First-principles data

Compound & Case & Method & Remark & Arrhenius E$_a$ of the reaction from the adsorbed state at 400 °C [eV] & log10(k/s⁻¹) from the adsorbed state at 400 °C & log10 of the backward rate constant (s⁻¹) at 400 °C & log10 of the reactive sticking coefficient at 400 °C \\
\hline
dried amorphous SiO2, with strained, exposed Si and 1.4 free OH per nm² & reaction [C4H9S]* + MoO2Cl2 → Cl* + [C4H9S]MoO2Cl at a full inhibitor layer of butanethiol (bound by BuSH → C4H9S* + H*; 0.7 per nm²), 1.45 nm² cell, gas at 10 Pa & transition-state theory on rev-vdW-DF2//r2SCAN+rVV10 & not checked against measurements; one patch of a glass that a learned potential made; the slab has a lower form; with estimated vibrations & 0.93 & 4.8 & 5.9 & -8.7 \\